Relaxed structures from a DFT study of a Ge vacancy near the interface of GeO2 on Ge(001)

They can include metastable forms and reference structures, such as a clean host or a free molecule. Learned potentials proposed many of the starting structures, and made any amorphous part.

A periodic cell (Ge247H12O126, charge +1, net moment 1 μB), relaxed in HSE06:
385
Lattice="11.3532 11.3532 0 -11.3532 11.3532 0 0.4811 -0.3806 28.5721" pbc="T T T"
O 8.187 13.335 0.036
H -7.05 9.289 0.063
H 4.378 9.28 0.093
O -6.342 16.19 0.154
O 4.97 16.23 0.168
O -5.55 11.896 0.574
O 5.817 11.878 0.581
O -2.772 8.23 0.814
O -2.766 19.581 0.825
O -8.193 14.182 0.867
O 3.164 14.169 0.854
H -0.189 5.426 1.036
H -0.182 16.785 1.049
Ge 2.038 7.407 1.303
Ge -1.584 9.467 1.319
Ge -4.152 12.704 1.318
Ge 7.208 12.669 1.349
Ge 2.012 18.757 1.304
Ge -1.581 20.81 1.356
Ge -1.17 4.364 1.538
Ge -7.508 9.151 1.499
Ge 3.875 9.153 1.515
Ge -9.387 13.002 1.452
Ge 1.975 12.99 1.452
Ge -7.071 15.377 1.541
Ge 4.267 15.374 1.541
Ge -1.165 15.717 1.536
Ge -3.899 7.106 1.655
Ge -3.888 18.454 1.671
Ge 0.201 8.377 2.664
Ge 8.598 11.137 2.724
Ge -8.312 11.164 2.714
Ge -2.748 11.186 2.658
Ge 3.06 11.162 2.724
Ge 0.19 19.72 2.699
Ge 0.165 2.74 2.758
Ge 2.953 5.627 2.79
Ge -5.442 14.121 2.846
Ge 0.171 14.089 2.757
Ge 5.915 14.121 2.84
Ge 2.918 16.976 2.784
Ge 5.75 8.339 2.888
Ge -5.622 8.35 2.856
Ge -2.616 5.588 3.032
Ge -2.611 16.928 3.045
Ge -1.274 12.603 4.092
Ge 10.067 12.604 4.102
Ge 1.532 4.188 4.197
Ge -9.837 9.867 4.16
Ge -4.172 9.859 4.167
Ge 1.524 9.864 4.15
Ge -6.872 12.592 4.162
Ge 4.504 12.585 4.165
Ge 1.529 15.518 4.216
Ge -4.095 4.156 4.319
Ge 4.428 6.903 4.319
Ge -1.141 7.037 4.271
Ge 7.189 9.784 4.262
Ge -4.09 15.496 4.333
Ge 4.396 18.256 4.28
Ge -1.14 18.363 4.308
Ge -8.356 14.061 5.524
Ge 3.031 14.065 5.54
Ge -2.643 2.682 5.611
Ge -8.39 8.42 5.587
Ge 2.962 8.409 5.595
Ge -2.681 8.457 5.567
Ge 0.113 11.242 5.595
Ge -2.619 14.047 5.628
Ge 0.101 22.592 5.6
Ge 0.195 5.579 5.694
Ge -5.502 11.25 5.664
Ge 5.859 11.234 5.692
Ge 0.172 16.901 5.736
Ge 5.815 16.895 5.711
Ge -2.687 19.669 5.714
Ge -5.503 16.87 5.77
Ge -1.256 4.136 7.036
Ge -4.082 7.023 7.006
Ge -6.949 9.816 7.021
Ge -1.297 9.847 7.042
Ge 4.406 9.797 7.024
Ge -9.8 12.68 6.968
Ge -4.065 12.667 7.049
Ge 1.581 12.667 6.953
Ge -6.986 15.439 7.049
Ge 1.599 7 7.081
Ge 10.045 9.838 7.053
Ge 7.288 12.66 7.068
Ge -1.312 15.52 7.131
Ge 4.4 15.452 7.063
Ge 1.616 18.337 7.069
Ge -4.015 18.147 7.291
Ge 0.176 2.731 8.447
Ge -2.686 5.585 8.414
Ge -5.503 8.419 8.443
Ge 0.132 8.413 8.447
Ge 2.98 11.248 8.41
Ge -8.359 11.284 8.385
Ge -5.466 14.127 8.436
Ge 0.185 14.075 8.434
Ge 0.152 19.769 8.418
Ge 3.006 5.563 8.486
Ge 5.845 8.374 8.469
Ge 8.673 11.25 8.513
Ge -2.676 11.263 8.494
Ge 5.847 14.066 8.468
Ge 3.02 16.914 8.488
Ge -3.998 15.782 9.611
Ge -4.097 4.184 9.837
Ge 1.564 9.846 9.828
Ge -9.751 9.856 9.845
Ge -6.939 12.697 9.843
Ge 4.387 12.657 9.842
Ge -1.237 1.328 9.886
Ge 1.568 4.15 9.891
Ge -6.893 6.987 9.874
Ge -1.287 6.987 9.86
Ge 4.408 7.01 9.902
Ge -4.11 9.839 9.89
Ge 7.206 9.845 9.895
Ge -1.227 12.688 9.877
Ge 1.594 15.474 9.878
Ge -1.214 18.432 9.963
Ge -2.653 14.26 11.124
Ge -2.661 2.799 11.249
Ge 5.868 5.576 11.242
Ge -8.322 8.446 11.245
Ge 0.193 -0.113 11.275
Ge 3.014 2.736 11.297
Ge -5.504 5.555 11.3
Ge 0.132 5.577 11.281
Ge -2.693 8.405 11.3
Ge 8.601 8.415 11.322
Ge 2.982 8.46 11.272
Ge 0.185 11.238 11.281
Ge -5.569 11.266 11.266
Ge 5.758 11.254 11.293
Ge 3.02 14.068 11.313
Ge 0.148 16.878 11.276
Ge -4.151 12.827 12.5
Ge 1.572 7.018 12.638
Ge 7.193 12.757 12.569
Ge 1.591 18.388 12.617
Ge 1.628 1.27 12.716
Ge -1.26 4.173 12.738
Ge 4.44 4.164 12.705
Ge -4.121 6.984 12.719
Ge 7.204 6.973 12.739
Ge -1.226 9.817 12.683
Ge 10.152 9.814 12.687
Ge 1.622 12.612 12.716
Ge -1.274 15.52 12.734
Ge 4.427 15.506 12.732
Ge 4.361 9.85 12.767
Ge -6.971 9.863 12.754
Ge -2.722 11.377 13.837
Ge 8.61 11.324 13.882
Ge 0.213 2.704 14.077
Ge 2.975 5.626 14.069
Ge -5.575 8.388 14.13
Ge 0.225 8.392 14.131
Ge 0.211 14.048 14.07
Ge -5.495 14.094 14.122
Ge 2.957 16.955 14.074
Ge 0.234 19.734 14.124
Ge -2.687 5.612 14.154
Ge 5.758 8.386 14.152
Ge 5.849 14.075 14.15
Ge -2.686 16.967 14.156
Ge 2.982 11.25 14.283
Ge -8.365 11.251 14.268
Ge -4.057 9.918 15.266
Ge 7.296 9.874 15.31
Ge -1.3 12.63 15.36
Ge 10.058 12.617 15.355
Ge 1.624 4.144 15.474
Ge -1.2 6.986 15.549
Ge 1.607 15.487 15.481
Ge -4.101 4.176 15.554
Ge 4.259 7.042 15.62
Ge -6.837 12.641 15.63
Ge -4.103 15.533 15.557
Ge -1.185 18.33 15.55
Ge 4.26 18.4 15.594
Ge 1.545 9.788 15.72
Ge 4.513 12.627 15.651
Ge 1.55 21.142 15.714
Ge -2.206 8.983 16.535
Ge 9.159 8.96 16.556
Ge -0.471 10.795 16.709
Ge 10.882 10.788 16.713
Ge -2.415 2.896 16.782
Ge -2.419 14.252 16.783
Ge 3.327 3.057 16.906
Ge -0.014 5.289 16.876
Ge 5.634 5.474 16.875
Ge 6.018 11.142 16.907
Ge -5.335 11.154 16.884
Ge 3.32 14.402 16.907
Ge -0.015 16.631 16.885
Ge 5.626 16.821 16.86
O -1.242 4.093 17.284
Ge 2.937 8.415 17.282
O -1.274 15.472 17.299
Ge 2.945 19.758 17.271
O 4.488 4.266 17.495
O 4.474 15.625 17.488
H -4.442 12.005 17.786
H 6.916 11.993 17.803
O -4.98 6.436 18.145
O -2.952 8.834 18.142
H 0.589 5.645 18.216
O 6.397 6.418 18.169
O 8.426 8.802 18.166
H 0.59 16.995 18.22
O -0.523 11.508 18.34
O 10.831 11.506 18.343
O -2.897 13.521 18.322
O 8.457 13.525 18.322
O 2.552 2.464 18.376
Ge -6.652 9.736 18.375
Ge 4.702 9.725 18.395
O 2.531 13.821 18.373
O 2.074 7.444 18.559
O 2.097 18.774 18.551
O -0.685 7.511 19.312
O -7.381 11.08 19.256
O 3.967 11.069 19.271
O -0.664 18.832 19.329
Ge -2.167 8.407 19.636
O -5.837 8.737 19.592
O 5.523 8.722 19.606
O -4.604 15.252 19.565
O 6.754 15.269 19.558
O 1.113 21.059 19.634
Ge -4.999 7.215 19.712
Ge 6.371 7.206 19.732
O 1.095 9.726 19.695
Ge -2.141 19.735 19.66
Ge 0.945 7.995 19.791
Ge -3.103 14.371 19.825
Ge 8.247 14.374 19.825
Ge 0.969 19.331 19.783
Ge -0.277 10.79 19.901
Ge 11.104 10.77 19.892
Ge 2.627 2.953 20.049
Ge 2.611 14.305 20.047
O -1.707 3.982 20.182
O -1.712 15.343 20.18
O 3.86 4.159 20.273
O 3.859 15.493 20.266
O 1.123 3.722 20.437
O -3.399 7.463 20.403
O 7.969 7.457 20.431
O 1.12 15.097 20.435
O 9.738 9.834 20.483
O -1.653 9.856 20.473
Ge -5.84 15.755 20.712
Ge 5.508 15.765 20.699
O -5.731 6.138 20.887
O 5.648 6.127 20.912
Ge -7.357 11.576 20.915
Ge 3.975 11.58 20.925
O 0.219 0.665 20.97
O 0.152 12.062 20.969
O -8.442 12.922 21.059
O 2.868 12.91 21.051
O 8.021 13.268 21.149
O -3.31 13.264 21.151
Ge -0.378 3.854 21.302
O -5.736 12.049 21.34
O 5.59 12.076 21.347
Ge -0.381 15.238 21.298
O 1.22 7.548 21.451
O 1.241 18.934 21.458
O -7.821 10.225 21.898
O 3.523 10.231 21.916
O -0.426 5.364 22.122
Ge -4.768 13.266 22.113
Ge 6.567 13.287 22.116
O -0.43 16.768 22.08
O -5.464 14.87 22.169
O 5.887 14.898 22.165
O -0.65 2.68 22.55
Ge -0.049 1.051 22.646
O -5.667 8.391 22.59
O 5.686 8.4 22.588
O -0.632 14.088 22.574
Ge -0.093 12.438 22.652
Ge 0.43 6.704 22.774
Ge 0.434 18.083 22.77
Ge -6.914 9.49 23.185
Ge 4.441 9.495 23.195
O -1.258 11.33 23.261
O 10.174 11.265 23.265
O 3.41 2.916 23.647
O -0.906 7.515 23.605
O 3.421 14.197 23.642
O -0.901 18.891 23.609
O 1.361 1 23.668
O -3.651 6.408 23.712
O 1.308 12.341 23.686
O -4.364 12.882 23.745
O -3.643 17.764 23.692
Ge -5.237 7.161 23.782
Ge 6.123 7.163 23.77
O 6.965 12.91 23.75
O 1.723 6.266 23.865
O 1.719 17.624 23.862
O 4.679 6.139 23.97
H 3.926 14.915 24.034
O 4.671 17.493 23.977
H 3.941 3.601 24.065
O -8.102 8.625 24.121
O 3.255 8.621 24.126
O -6.289 10.812 24.137
O 5.06 10.814 24.152
Ge 2.122 2.259 24.605
Ge -2.117 6.705 24.604
Ge 3.195 6.933 24.55
O -3.405 10.37 24.628
O 7.947 10.398 24.587
Ge -4.77 11.456 24.65
Ge 6.578 11.474 24.649
Ge 2.116 13.582 24.608
Ge -2.112 18.055 24.59
Ge 3.189 18.291 24.554
O 0.952 3.511 24.902
Ge -1.8 11.061 24.903
Ge 9.551 11.077 24.89
O 1.008 14.885 24.921
O -1.328 5.239 25.143
O -1.303 16.585 25.088
O -5.314 8.217 25.182
O 6.053 8.212 25.175
O -0.858 9.771 25.583
O 10.405 9.79 25.677
H -1.809 12.317 25.75
H 9.538 12.371 25.677
Ge -0.133 4.293 25.998
O -2.62 7.626 26.016
O -8.529 12.894 26.031
O 2.805 12.852 26.033
Ge -0.121 15.656 25.98
O -2.622 18.936 26.022
O 3.074 6.684 26.277
O -4.93 12.007 26.298
O 6.437 12.015 26.303
O 3.066 18.046 26.281
Ge -4.255 7.997 26.531
Ge 7.104 7.991 26.53
O 1.711 10.179 26.498
O -9.691 10.256 26.46
O -0.993 3.002 26.819
O -0.982 14.365 26.799
Ge 0.189 9.438 26.907
O 0.489 19.12 26.949
Ge 0.179 20.827 26.934
O 0.477 7.728 26.966
Ge -8.69 11.526 27.078
Ge 2.674 11.488 27.089
O 0.849 5.095 27.212
O 0.819 16.479 27.211
O -4.93 6.577 27.272
O 6.397 6.606 27.308
Ge 1.743 6.602 27.432
Ge 1.729 17.975 27.432
O -4.47 9.429 27.505
O 6.916 9.438 27.486
O -7.16 10.77 27.461
O 4.215 10.76 27.472
Ge -5.421 10.918 27.554
Ge 5.952 10.915 27.554
O -3.296 4.257 27.717
O -3.243 15.693 27.682
Ge -2.004 3.19 28.244
Ge -1.996 14.577 28.219
Ge -4.415 5.395 28.45
O -0.528 9.908 28.434
O -9.553 12.019 28.511
O 1.808 11.984 28.521
Ge -4.404 16.761 28.453
O -0.476 21.263 28.499
O -2.736 13.012 28.557

A periodic cell (Ge247H12O126), relaxed in HSE06:
385
Lattice="11.3532 11.3532 0 -11.3532 11.3532 0 0.4811 -0.3806 28.5721" pbc="T T T"
O -3.213 13.406 0.005
O 8.172 13.364 0.023
H -7.069 9.284 0.06
H 4.392 9.298 0.12
O -6.329 16.209 0.177
O 4.909 16.311 0.236
O -5.543 11.923 0.583
O 5.811 11.899 0.578
O -2.78 8.24 0.828
O -2.764 19.601 0.838
O -8.176 14.213 0.887
O 3.149 14.182 0.872
H -0.235 5.491 1.018
H -0.166 16.775 1.065
Ge 2.069 7.41 1.341
Ge -1.586 9.472 1.338
Ge -4.143 12.719 1.342
Ge 7.197 12.704 1.343
Ge 1.996 18.762 1.329
Ge -1.58 20.829 1.374
Ge -1.177 4.401 1.533
Ge -7.52 9.152 1.499
Ge 3.887 9.171 1.542
Ge -9.376 13.029 1.452
Ge 1.96 13.006 1.478
Ge -7.046 15.395 1.571
Ge 4.22 15.402 1.588
Ge -1.165 15.728 1.564
Ge -3.903 7.113 1.672
Ge -3.885 18.478 1.692
Ge 0.188 2.792 2.748
Ge 0.208 8.377 2.674
Ge -8.313 11.176 2.711
Ge -2.759 11.18 2.679
Ge 3.054 11.178 2.739
Ge 8.611 11.202 2.699
Ge 0.182 19.728 2.727
Ge 0.148 14.091 2.795
Ge 5.895 14.147 2.843
Ge 3.025 5.655 2.855
Ge -5.646 8.335 2.861
Ge 5.765 8.37 2.914
Ge -5.425 14.139 2.884
Ge 2.835 16.973 2.852
Ge -2.621 5.598 3.047
Ge -2.61 16.949 3.067
Ge -1.271 1.308 4.085
Ge -1.285 12.586 4.119
Ge 1.57 4.209 4.213
Ge -4.187 9.832 4.167
Ge -9.84 9.891 4.167
Ge 1.537 9.855 4.164
Ge 7.191 9.881 4.227
Ge -6.865 12.593 4.169
Ge 4.471 12.629 4.177
Ge -4.11 4.172 4.326
Ge -1.134 7.037 4.28
Ge 1.41 15.54 4.324
Ge 4.359 18.257 4.295
Ge -1.163 18.391 4.348
Ge 4.529 6.916 4.41
Ge -4.063 15.51 4.381
Ge -8.291 14.107 5.544
Ge 0.138 -0.029 5.583
Ge -2.641 2.71 5.609
Ge -2.687 8.442 5.572
Ge 2.996 8.42 5.612
Ge 0.111 11.219 5.604
Ge 2.982 14.085 5.565
Ge -2.663 19.84 5.645
Ge 2.911 19.754 5.601
Ge 0.214 5.588 5.701
Ge -5.535 11.194 5.657
Ge 5.847 11.289 5.684
Ge -2.644 13.999 5.66
Ge 5.789 16.899 5.719
Ge -5.326 16.937 5.915
Ge -0.009 16.893 5.896
Ge -1.244 4.149 7.038
Ge -4.095 7.015 7.011
Ge -6.987 9.785 7.029
Ge -1.294 9.818 7.049
Ge 4.417 9.841 7.029
Ge 10.093 9.935 7.023
Ge -4.096 12.584 7.034
Ge -9.754 12.727 6.972
Ge 1.542 12.668 6.97
Ge 1.632 6.996 7.086
Ge 7.285 12.696 7.069
Ge -6.887 15.465 7.082
Ge 4.365 15.469 7.075
Ge 1.533 18.35 7.102
Ge -1.567 15.45 7.358
Ge -3.755 18.401 7.363
Ge 0.194 2.75 8.449
Ge -2.687 5.585 8.415
Ge -5.526 8.398 8.448
Ge 0.15 8.393 8.448
Ge -8.378 11.267 8.39
Ge 2.97 11.266 8.412
Ge 0.087 19.805 8.438
Ge 3.051 5.562 8.485
Ge 5.886 8.456 8.458
Ge -2.678 11.222 8.501
Ge 8.674 11.286 8.505
Ge -5.452 14.035 8.453
Ge 0.134 14.042 8.463
Ge 5.829 14.089 8.466
Ge 2.965 16.917 8.491
Ge -3.757 15.5 9.519
Ge -1.618 18.376 9.547
Ge -4.105 4.192 9.838
Ge 1.611 9.8 9.825
Ge -9.79 9.854 9.826
Ge -6.942 12.645 9.842
Ge 4.357 12.693 9.842
Ge -1.228 1.35 9.883
Ge 1.603 4.152 9.888
Ge -6.931 6.978 9.875
Ge -1.275 6.972 9.862
Ge 4.512 6.984 9.857
Ge -4.118 9.803 9.893
Ge 7.2 9.915 9.924
Ge -1.196 12.587 9.913
Ge 1.511 15.495 9.877
Ge -5.308 16.869 11.097
Ge -0.063 16.955 11.083
Ge -2.659 2.812 11.246
Ge -8.373 8.435 11.235
Ge 3.055 8.415 11.245
Ge -2.63 14.096 11.199
Ge 0.198 -0.095 11.271
Ge 3.045 2.722 11.287
Ge 0.155 5.568 11.278
Ge -2.69 8.378 11.303
Ge 8.634 8.441 11.255
Ge -5.587 11.212 11.273
Ge 0.226 11.16 11.295
Ge 5.737 11.308 11.298
Ge 2.973 14.094 11.304
Ge 5.828 16.907 11.295
Ge -4.158 12.731 12.537
Ge 1.467 18.355 12.51
Ge 1.616 7.003 12.618
Ge 7.19 12.782 12.577
Ge -6.814 15.509 12.618
Ge 1.641 1.272 12.707
Ge -1.246 4.171 12.734
Ge -4.13 6.967 12.717
Ge 7.248 6.973 12.659
Ge -6.999 9.823 12.749
Ge -1.211 9.771 12.693
Ge 10.136 9.82 12.65
Ge 1.621 12.594 12.709
Ge -1.276 15.517 12.676
Ge 4.4 15.51 12.726
Ge 4.376 9.848 12.751
Ge -2.717 11.314 13.862
Ge 8.612 11.321 13.858
Ge 3.04 5.596 14.011
Ge 0.203 14.047 14.037
Ge 2.884 16.965 14.006
Ge 0.223 2.693 14.07
Ge -2.682 5.604 14.146
Ge -5.594 8.364 14.127
Ge 0.256 8.361 14.125
Ge 5.779 8.357 14.1
Ge -5.482 14.07 14.109
Ge -2.686 16.955 14.111
Ge 0.216 19.734 14.085
Ge 5.839 14.092 14.152
Ge -8.366 11.239 14.261
Ge 2.989 11.235 14.273
Ge -4.061 9.868 15.281
Ge 7.303 9.852 15.273
Ge -1.299 12.623 15.346
Ge 10.056 12.604 15.341
Ge 1.662 4.136 15.432
Ge -1.18 6.966 15.538
Ge -4.092 15.526 15.53
Ge 1.6 15.475 15.451
Ge -1.191 18.317 15.514
Ge -4.097 4.181 15.558
Ge 4.279 7.028 15.587
Ge -6.834 12.629 15.62
Ge 4.515 12.617 15.641
Ge 4.213 18.375 15.557
Ge 1.551 9.775 15.714
Ge 1.543 21.123 15.69
Ge 9.158 8.942 16.533
Ge -2.193 8.957 16.531
Ge -0.469 10.786 16.7
Ge 10.879 10.769 16.693
Ge -2.4 2.889 16.768
Ge 0.019 5.272 16.846
Ge -2.411 14.252 16.768
Ge 5.601 16.816 16.834
Ge 3.337 3.049 16.892
Ge 5.645 5.462 16.854
Ge -5.331 11.141 16.876
Ge 6.027 11.119 16.876
Ge 3.311 14.391 16.886
Ge -0.017 16.627 16.853
O -1.194 4.059 17.26
Ge 2.946 8.392 17.265
O -1.263 15.462 17.301
Ge 2.939 19.748 17.256
O 4.501 4.256 17.485
O 4.478 15.598 17.474
H -4.434 11.986 17.781
H 6.938 11.958 17.773
O -5.029 6.453 18.12
O -2.928 8.799 18.142
O 8.424 8.788 18.146
H 0.626 5.623 18.186
O 6.4 6.406 18.155
H 0.6 17.01 18.179
O -0.529 11.485 18.34
O 10.837 11.484 18.326
O -2.89 13.519 18.309
O 8.467 13.529 18.316
O 2.542 2.474 18.364
Ge -6.654 9.726 18.363
Ge 4.709 9.71 18.374
O 2.508 13.825 18.357
O 2.095 7.423 18.557
O 2.1 18.778 18.556
O -0.671 7.47 19.325
O -7.391 11.065 19.25
O 3.978 11.058 19.253
O -0.664 18.831 19.327
Ge -2.153 8.37 19.637
O -5.827 8.745 19.592
O 5.527 8.713 19.594
O -4.593 15.249 19.56
O 6.768 15.285 19.551
Ge -2.145 19.73 19.642
Ge -5.007 7.212 19.696
Ge 6.373 7.195 19.715
O 1.101 9.701 19.679
O 1.113 21.057 19.669
Ge 0.961 7.969 19.786
Ge -3.095 14.362 19.813
Ge 8.256 14.381 19.814
Ge 0.968 19.326 19.786
Ge -0.272 10.761 19.896
Ge 11.095 10.765 19.884
Ge 2.627 2.95 20.038
Ge 2.612 14.298 20.03
O -1.697 3.988 20.172
O -1.705 15.332 20.183
O 3.865 15.482 20.242
O 3.87 4.143 20.265
O -3.401 7.431 20.389
O 7.97 7.448 20.417
O 1.137 3.734 20.451
O -1.64 9.819 20.476
O 9.723 9.833 20.468
O 1.132 15.093 20.455
Ge -5.832 15.749 20.703
Ge 5.509 15.765 20.684
O -5.743 6.138 20.873
O 5.649 6.121 20.901
Ge -7.363 11.569 20.905
Ge 3.986 11.572 20.904
O 0.187 0.675 20.957
O 0.169 12.026 20.97
O -8.454 12.911 21.043
O 2.881 12.904 21.033
O -3.31 13.249 21.134
O 8.027 13.277 21.141
Ge -0.374 3.862 21.298
O -5.743 12.047 21.331
O 5.599 12.069 21.334
Ge -0.378 15.222 21.304
O 1.234 7.54 21.454
O 1.24 18.906 21.456
O -7.822 10.225 21.904
O 3.532 10.227 21.901
O -0.427 5.369 22.127
Ge -4.764 13.257 22.101
Ge 6.569 13.285 22.103
O -0.43 16.739 22.112
O -5.455 14.864 22.161
O 5.882 14.893 22.15
O -0.654 2.689 22.547
Ge -0.064 1.057 22.637
O -5.667 8.391 22.597
O 5.688 8.396 22.588
Ge -0.081 12.414 22.648
O -0.641 14.057 22.564
Ge 0.432 6.708 22.778
Ge 0.435 18.069 22.776
Ge -6.912 9.494 23.19
Ge 4.443 9.495 23.186
O -1.235 11.299 23.267
O 10.16 11.276 23.269
O 3.386 2.934 23.625
O -0.907 7.525 23.602
O -0.9 18.885 23.609
O 1.351 1.002 23.654
O -3.649 6.416 23.72
O 1.32 12.34 23.685
O -4.355 12.873 23.732
O 6.967 12.908 23.738
O 3.41 14.21 23.65
O -3.645 17.765 23.7
Ge -5.236 7.168 23.795
Ge 6.122 7.163 23.775
O 1.717 6.273 23.881
O 1.722 17.626 23.872
H 3.925 3.608 24.048
O 4.675 6.143 23.974
H 3.915 14.928 24.042
O 4.673 17.499 23.993
O -8.1 8.629 24.129
O 3.253 8.626 24.118
O -6.281 10.813 24.14
O 5.063 10.815 24.141
Ge 2.113 2.259 24.593
Ge -2.115 6.72 24.61
Ge 3.194 6.941 24.557
O -3.395 10.369 24.633
O 7.949 10.406 24.605
Ge 6.577 11.479 24.647
Ge 2.107 13.589 24.615
Ge -2.113 18.061 24.597
Ge 3.188 18.297 24.568
Ge -4.76 11.456 24.651
O 0.938 3.499 24.912
Ge -1.785 11.048 24.909
Ge 9.553 11.09 24.9
O 0.983 14.881 24.918
O -1.313 5.262 25.148
O -1.314 16.591 25.109
O -5.309 8.228 25.191
O 6.048 8.216 25.177
O -0.862 9.752 25.603
O 10.425 9.812 25.682
H -1.787 12.311 25.745
H 9.536 12.385 25.686
Ge -0.126 4.309 26.008
O -2.624 7.627 26.029
O -8.515 12.885 26.002
O 2.794 12.87 26.046
Ge -0.127 15.659 25.993
O -2.623 18.961 26.017
O 3.084 6.704 26.285
O -4.915 12.017 26.297
O 6.417 12.027 26.297
O 3.064 18.053 26.294
Ge -4.257 8.008 26.547
Ge 7.102 8.005 26.533
O -9.67 10.25 26.485
O 1.695 10.208 26.507
O -1.016 3.039 26.825
O -0.985 14.372 26.818
Ge 0.19 9.444 26.932
O 0.489 19.122 26.941
Ge 0.19 20.831 26.945
O 0.497 7.738 27.015
Ge -8.678 11.539 27.079
Ge 2.662 11.511 27.109
O 0.876 5.099 27.21
O 0.824 16.481 27.215
O -4.945 6.598 27.293
O 6.407 6.616 27.313
Ge 1.727 17.981 27.447
Ge 1.768 6.605 27.459
O -4.463 9.447 27.513
O 6.907 9.455 27.481
O -7.146 10.795 27.47
O 4.203 10.775 27.48
Ge -5.408 10.94 27.564
Ge 5.941 10.931 27.556
O -3.359 4.254 27.733
O -3.234 15.711 27.704
Ge -2.03 3.225 28.248
Ge -1.991 14.592 28.244
Ge -4.446 5.415 28.48
O -0.538 9.92 28.45
O 1.795 12.007 28.54
O -9.54 12.07 28.498
Ge -4.394 16.783 28.473
O -0.456 21.265 28.512
